1. one Ca atom adsorbed on freestanding graphene with an SW defect: HSE06+rVV10 on r2SCAN+rVV10 geometries (remark: the same calculation in r2SCAN+rVV10 missed its lab check) binding energy at the most stable site, relative to the free atom (positive = bound) 2.03 eV, transition-state energy relative to the isolated atom, for passage through the sheet 6.59 eV, energy of the most strongly bound site measured from the adatom state on the pristine sheet -1.13 eV, transition-state energy for passing through the sheet, relative to an adatom on the pristine sheet 7.50 eV
2. Cu (copper) (Fm-3m, no. 225), Al_Cu-N_i pair, 108-site cell, d_pair = 4.05 Å, 1 host neighbor in common, CN(N–Cu) = 6: DFT (r2SCAN) (remark: not checked against measurements) binding energy Eb (positive values indicate an attractive interaction) 0.015 eV